Calculated properties

At the DFT (PBEsol) level, a thin film exposing the (100) face of HfTiSi2 (slab thickness of about 7 Å, indexed in the ordered cell, Ti atoms nearest the surface replaced with Zr) shows an avg. NN distance r_NN of 2.499 Å, a z_max − z_min of the atomic positions of 5.717 Å and a distance from a substituent to the closest unsubstituted atom of the slab of 2.608 Å.